Simulation summary

Calculations on AlBP2 (space group C2/m) with PBE yield a ΔHf of -0.22 eV/atom.
With PBE0@PBE, we obtain for As2K4Zn (11-20) (space group R-3m) (thickness t = 11.4 Å) a computed minimum direct band gap of 1.785 eV.